With PBE0-D3(BJ), we obtain for gaseous Sb(NCO)3 a Sb-N distance (centre to ligand) of 2.015 Å, an intrinsic atomic orbital charge on the central Sb of 1.38 e and a Bader charge on the central Sb of 1.87 e.